[LAK on r2SCAN geometries] InGaZnO4 (R3m) with Al on 4% of the Ga sites (4.9×10²⁰ cm⁻³), crystal with Ga and Zn in separate layers, periodic array of neutral dopants, at the undoped r2SCAN lattice, no spin-orbit coupling (remark: not checked against measurements): host-band free-carrier density normalised to the dopant density = 0.00
[r2SCAN+rVV10] α-cristobalite SiO2(101) with a surface NH2 density of 4.9 nm⁻², band of the symmetric N-H stretch of NH2 bonded to Hf and Si (one mode per cell) at the reacting site after the step N-H* + HfCl4 → N-HfCl3* + HCl, 1.6 nm² supercell (remark: not checked against measurements; one of several forms of this termination; the product may have lower forms): I_IR per cell (E ⊥ surface) = 1.0 km/mol
[r2SCAN+rVV10 + spin-orbit coupling] an adatom of F on free-standing monolayer h-BN (remark: depends on the cell's size; the conduction band edge is a weakly bound state; such values missed their lab check): (0/1+) donor level below the conduction band = 5.70 eV
[HSE06 (partly with r2SCAN force constants) + T-matrix] zinc-blende aluminum phosphide, zirconium replacing aluminum (Zr_Al), charge state +1 (remark: not checked against measurements; the defect's scattering is probably a little low; a weak resonance can come from the cell's size; from a small supercell, whose images affect the defect strongly): frequency of resonant phonon scattering = 2.5 THz
[HSE06 hybrid DFT] CaGa2 (space group P6_3/mmc), after r2SCAN structural relaxation: areal ballistic conductance for transport normal to the (0001) plane = 0.0643 ×10¹⁵ S/m², areal ballistic conductance for transport normal to the (10-10) plane = 0.101 ×10¹⁵ S/m², areal ballistic conductance for transport normal to the (11-20) plane = 0.101 ×10¹⁵ S/m², areal ballistic conductance for transport normal to the (10-11) plane = 0.0941 ×10¹⁵ S/m²
[transition-state theory with Eckart tunneling on ωB97M-V//ωB97X-D3(BJ)] gas-phase silylation reaction SiCl(CH3)3 + Si2H6 → CH3SiCl(CH3)SiH3 + SiH3CH3 (remark: not checked against measurements): log₁₀ of the second-order rate constant (cm³ molecule⁻¹ s⁻¹) in the infinite-pressure limit at 100 °C = -62.8, log₁₀ of the second-order rate constant (cm³ molecule⁻¹ s⁻¹) in the infinite-pressure limit at 200 °C = -52.8, log₁₀ of the second-order rate constant (cm³ molecule⁻¹ s⁻¹) in the infinite-pressure limit at 300 °C = -46.3, log₁₀ of the second-order rate constant (cm³ molecule⁻¹ s⁻¹) in the infinite-pressure limit at 400 °C = -41.6
[LAK on r2SCAN geometries] amorphous In-Ga-Zn oxide (In:Ga:Zn = 2:3:1), O atom (neighbours Ga at 1.83 Å (which has 3 O), In at 2.22 Å (5 O), In at 2.26 Å (6 O); 3.17 Å from the defect) at an O vacancy (charge +1; the missing O was bonded to 2 Ga and 1 Zn; nearest metals Ga at 1.8 Å, Ga at 1.8 Å, Zn at 2.7 Å, Ga at 3.5 Å and Zn at 3.5 Å) (remark: a learned potential made the glass; this form is never the stable one in HSE06): local s spin magnetization inside the PAW sphere = 0.004 electrons, on-site p spin magnetisation within the PAW radius = 0.128 electrons
[RPBE//rev-vdW-DF2] niobium trialuminide(101) slab (space group I4/mmm), outer planes as cut: Nb/Al/Al/Al at depths of 0.0/0.9/1.8/2.6 Å, axes: 3.8 × 3.8 × 8.6 Å (remark: not checked against measurements): surface energy per unit area (at mid-range chemical potentials) = 2.97 J/m2
[RPBE] Co6 cluster adsorbed on clean ZrN(100), most stable cluster geometry obtained, surface reaction not included (remark: the same calculation in r2SCAN+rVV10 missed its lab check): energy gain per atom on clustering of isolated adatoms (positive if clustering is favorable) = 0.85 eV, detachment energy of one atom to an isolated adatom = 0.96 eV, formation energy per atom with respect to bulk metal = 1.03 eV, energy released per atom on forming the adsorbed cluster from free gas-phase atoms (positive if exothermic) = 3.32 eV, ΔE of fission into supported clusters of size 4 and 2 = 1.62 eV, ΔE of fission into supported clusters of size 3 and 3 = 2.31 eV
[HSE06 at r2SCAN's lattice] β-Si3N4 (space group P63/m), B on Si's site next to P on Si's site, charge 0, C1 symmetry, local vibrational mode: the highest of 6, mostly of atoms other than the defect's P and B, in a phonon gap (remark: its lab check passed, but had no case like this): harmonic frequency = 837 cm⁻¹
[HSE06 hybrid DFT] polar Pca2₁ orthorhombic Hf0.75Zr0.25O2, cell and ions relaxed to zero stress, single Hf24Zr8O64 SQS cell, single-domain state, 1 along the long axis, 3 along P measured from the fluorite phase (remark: not checked against measurements): piezoelectric strain coefficient d33 = -1.7 pm/V, piezoelectric strain coefficient d31 = -3.8 pm/V, piezoelectric strain coefficient d32 = -1.7 pm/V, piezoelectric strain coefficient d15 = -3.4 pm/V, piezoelectric strain coefficient d24 = 5.8 pm/V, substrate-clamped piezoelectric response d33,f along c = -3.21 pm/V
[harmonic transition-state theory on rev-vdW-DF2] N2H4* → NH2NH* + H* on acac-precovered Ru(0001) (2.5 acac/nm²), 1.59 nm² cell, acac: acetylacetonate (remark: this method missed its lab check on clean surfaces' barriers; the barrier may be too high, as the path starts above the reactants' lowest state; any barrier to entering the layer is left out): log10 γ (reaction probability per gas-phase collision with the surface, no blocking by the layer, 300 °C) = 0.0